Computed values

Within PBEsol ΔSCF on r2SCAN+rVV10 geometries, an N atom (bonded to 3 F, and to Ti of the surface) of intact adsorbed NF3 on bare TiO₂ anatase (101) surface (surface coverage 0.86 nm⁻²) (remark: not checked against measurements; at best metastable, as a reacted form is lower; less sure, as electrons probably drifted into a level that the hole pulls down) is found to have a core-level N 1s binding-energy shift (relative to N bonded to 3 F in gaseous NF3) of -1.10 eV.

Within HSE06 ΔSCF on r2SCAN geometries, an In atom (with a share of the trapped electrons; neighbours O at 2.11, 2.18 and 2.21 Å; nearest metal In at 2.88 Å; 1.95 Å from the defect) at an O vacancy holding one H (charge -1; as H on metal; the missing O was bonded to 3 In; nearest metals In at 1.9 Å, In at 2.0 Å, In at 2.4 Å, In at 3.0 Å and Ga at 3.5 Å) in amorphous In-Ga-Zn-O (In:Ga:Zn = 3:2:1) (remark: not checked against measurements; a learned potential made the glass; metals trap two of the electrons, and in HSE06 such forms are almost never as stable as charge +1; without the cell's charged background, about 0.2 eV higher per unit of positive charge) is found to have a core-level In 3d binding-energy shift (relative to its element's mean in the defect-free film) of -0.18 eV.

An Al atom (bonded to 2 O at 1.77 to 1.79 Å, 1 C at 1.97 Å and 1 Al at 2.59 Å; 2.0 Å from the defect's centre; 1.1 Å into the amorphous Al2O3 from the interface at the C face (000-1) of 4H-SiC) at an O vacancy (charge -1; spin moment 1 μB; 1.8 Å into the amorphous Al2O3 from the interface at the C face (000-1) of 4H-SiC) in a stack of Al2O3 on 4H-SiC(0001) was studied in PBEsol ΔSCF on HSE06 geometries (remark: atoms' shifts narrowly missed their lab check; one small model of the interface; the mean of any spin-split line; the frozen core made Al's shifts 12% off in test molecules), where its core-level Al 2p binding-energy shift (relative to the same atom without the defect) equals -1.36 eV.

A C atom (in C5H15N2Sn; bonded to 3 H and Sn) of the adsorbed product of the step O-H* + SnMe(NMe2)3 → O-SnMe(NMe2)2* + HNMe2 on hydroxylated wurtzite ZnO(0001), with 5.6 bridging OH per nm² (coverage 0.92 per nm²) was studied in PBEsol ΔSCF on r2SCAN+rVV10 geometries (remark: its lab check passed, but had no case like this; the slab has an unscreened polarization field; the slab's own field lowers the top's lines by roughly 0.2 eV against the substrate's; the product may have lower forms), where its core-level C 1s binding energy (from the vacuum level of the adsorbate-free surface, calibrated to one measured line) equals 286.97 eV.

Within r2SCAN with half a core hole, an O atom (of a hydroxyl; neighbours Zn at 1.96 Å (which has 4 O), In at 2.18 Å (6 O); H at 0.979 Å; 0.98 Å from the defect) at interstitial H (charge +1; as a hydroxyl; nearest metals Zn at 2.4 Å, Zn at 2.5 Å, In at 2.6 Å, Zn at 2.6 Å and Zn at 3.0 Å) in amorphous In-Zn-O with In:Zn = 2:1 (remark: such values missed their lab check; a learned potential made the glass) is found to have a shift of the onset of the O K-edge absorption (relative to the same atom without the defect) of 2.01 eV and a shift of the centroid of the O K-edge absorption (relative to the same atom without the defect) of 1.84 eV.

the aqueous cleavage of the Si-Sb bond of SiH2(OH)-SbH2 (a cluster model of antimony-doped silicon) by HF2⁻ with NH4⁺ (associative reaction path, 1 M etchant as a preformed complex, 3 added explicit waters) was studied in PBE0-D3(BJ)/SMD//B3LYP-D4 (remark: this method missed its lab check; the change with temperature is unreliable), where its log10 of the Eyring rate per bond in s⁻¹ (80 °C, 1 mol/L of preassociated etchant) equals 4.0.

An In atom (bonded to 5 O; 2.84 Å from the defect) at interstitial H (charge +1; as a hydroxyl; nearest metals Ga at 2.5 Å, In at 2.7 Å, In at 2.8 Å, Ga at 3.1 Å and In at 3.1 Å) in amorphous In-Ga oxide (In:Ga = 2:1) was studied in LAK on r2SCAN geometries (remark: such values missed their lab check, which had only other elements; a learned potential made the glass; includes a lasting rearrangement of the glass), where its quadrupole coupling C_Q of ¹¹⁵In equals -219 MHz.

the reaction AlH3(N(CH3)3)* → AlH2(N(CH3)3)* + H* on Rh(111) precovered with 1.3 hfac per nm² (1.57 nm² cell, hfac: hexafluoroacetylacetonate) was studied in harmonic transition-state theory on RPBE//rev-vdW-DF2 (remark: may be too fast, as any rise to the separated fragments isn't counted), where its log10 of the reaction probability per collision from the gas (300 °C, if the layer doesn't block it) equals 0.0.

gaseous SiMe2Ph (name: dimethyl(phenyl)silicon) was studied in G0W0@ωB97X-D3(BJ)//ωB97X-D3(BJ) (remark: not checked against measurements), where its binding energy of occupied level 13 (counted from the highest, with levels of like energy grouped) equals 15.0 eV, its binding energy of occupied level 14 (counted from the highest, with levels of like energy grouped) equals 15.8 eV, its binding energy of occupied level 15 (counted from the highest, with levels of like energy grouped) equals 17.3 eV, its binding energy of occupied level 16 (counted from the highest, with levels of like energy grouped) equals 19.4 eV, its binding energy of occupied level 17 (counted from the highest, with levels of like energy grouped) equals 22.1 eV and its binding energy of occupied level 18 (counted from the highest, with levels of like energy grouped) equals 22.6 eV.

*HCOOH → *CHOH + *O on (CH₃)₃CN*-precovered Mo(321), 3.0 (CH₃)₃CN* nm⁻² (1.67 nm² of surface per periodic cell) was studied in optB88-vdW//rev-vdW-DF2 (remark: the same calculation in rev-vdW-DF2 missed its lab check on clean surfaces' barriers; the layer rearranges into a lower form than its reference; the layer has a lower arrangement that the search missed; counts from the reactant's rearranged layer; the search may have missed a lower arrangement of the layer), where its activation barrier from the adsorbed reactant equals 0.39 eV and its reverse activation barrier from the separately adsorbed products equals 1.47 eV.

Within HISS, substitutional S replacing the dangling-bond N of the Ga3 back-bonded site near the Al₂SiO₅–GaN(0001) interface (at a depth of 1.2 Å in GaN, measured from interface 2 between its N face (0001̄) and Al₂SiO₅) (remark: one site in one model; not checked against measurements) is found to have a passivation reaction energy (negative if exothermic) exchanging atoms with orthorhombic S8 and N2 molecules (Fermi level at mid-gap of GaN) of -1.98 eV.

A surface O atom (bonded to 2 Hf, and to Zn of the adsorbate; 0.6 Å below the adsorbate-free surface's top heavy atom) beside the adsorbed product of the step O-H* + O-ZnEt* → (O)2Zn* + C2H6 (earlier: ZnEt2 binds at O-H and loses Et as C2H6) on OH-terminated m-HfO₂(1̄11) (terminal OH: 2.3 nm⁻², bridging OH: 2.3 nm⁻²) (surface coverage 0.76 nm⁻²) was studied in r2SCAN ΔSCF on r2SCAN+rVV10 geometries (remark: its lab check passed, but had no case like this; the product may have lower forms), where its core-level O 1s binding energy (from the vacuum level of the adsorbate-free surface, calibrated to one measured line) equals 535.66 eV, its core-level O 1s binding-energy shift (relative to the substrate's own line) equals 0.46 eV, its initial-state part of the O 1s shift (relative to the substrate's own line) equals 0.29 eV and its final-state (screening) part of the O 1s shift (relative to the substrate's own line) equals 0.17 eV.